DFT results

crystal; space group; case; functional; minimum optical phonon frequency ω_min at the Γ point (imaginary modes negative) [cm⁻¹]
SrLaIr; Cmcm, no. 63; using the SrLaCo cell parameters; MACE-MPA-0 (machine-learned potential); 25.77